Calculated properties

(100)-(2×1) Si0.5Ge0.5 with one Cl on each dimer atom, etch step H(g) → H (on the site's own Ge), with the surface's Ge-Si and Ge-Cl parted, and Si-Cl formed (the first reaction of H• near the Ge-Si back bond of (*Si)GeCl3; once the site has reacted with 2 Cl2), at a site where one Ge atom starts bonded to Cl at 2.17, Cl at 2.17, Cl at 2.17, Si at 2.52 Å, 1.22 nm² cell; HSE06-D3(BJ)//r2SCAN+rVV10 (remark: not checked against measurements; includes the strain of a crowded layer; one random arrangement of the alloy); adsorption energy before reaction (negative if bound): -0.02 eV
GaF3(01-12) surface at a six-coordinate site, ligand transfer F* + SiHCl(CH3)2 → Cl* + SiHF(CH3)2, which hands Cl to a top Ga atom (originally bonded to 6 F), 2.01 nm² cell; HSE06-D3(BJ)//r2SCAN+rVV10 (remark: not checked against measurements); adsorption energy before reaction (negative if bound): -1.10 eV; reaction energy (from the separated reactants to the separated products): -0.61 eV; reaction energy (from the separated reactants to the adsorbed products, before desorption): -1.82 eV; desorption energy of the gaseous product: 1.21 eV
α-cristobalite SiO2(101) surface with 4.9 single silanol groups/nm², reaction O-SiMe2(OMe)* + H2O → O-SiMe2(OH)* + MeOH (co-reactant's ligand exchange; following O-H* + SiMe2(OMe)2 → O-SiMe2(OMe)* + MeOH; the grafted Si is bonded to one O of the surface), 1.63 nm² cell; HSE06-D3(BJ)//r2SCAN+rVV10 with a ωB97M-V cluster correction (remark: not checked against measurements); adsorption energy before reaction (negative if bound): -0.78 eV; reaction energy (from the separated reactants to the separated products): 0.01 eV; reaction energy (from the separated reactants to the adsorbed products, before desorption): -0.79 eV; desorption energy of the gaseous product: 0.81 eV
bare GaN(11-20), reaction PH3(g) → PH2* + H* (dissociative adsorption; PH2 goes to the Ga atom and H to the N atom) at two bonded surface atoms (bare Ga and bare N), 1.14 nm² cell; rev-vdW-DF2//r2SCAN+rVV10 (remark: not checked against measurements); adsorption energy before reaction (negative if bound): -0.91 eV; reaction energy (from the separated reactants to the product): -1.49 eV